Calculations on Mg₂NaCsAs₂ (P4mm, tetragonal) with r²SCAN+D4 yield a static k value of 11.8. With PBEsol, we obtain for WAu3 (P63/mmc) (remark: without LO-TO splitting) a top zone-centre optical mode of 173 cm^-1.